First-principles data

We ran HSE06 on r²SCAN geometries on an O atom (bonded to 1 In, 1 Ga and 1 Zn; 2.82 Å from the defect) at an O vacancy (charge 0; the missing O was bonded to 2 In and 1 Zn; nearest metals In at 1.8 Å, In at 1.8 Å, Zn at 2.9 Å, Zn at 3.4 Å and Ga at 3.6 Å) in non-crystalline InGaZnO4 (remark: such values missed their lab check; a learned potential made the glass) and found that its ¹⁷O quadrupolar coupling constant C_Q is 4.15 MHz.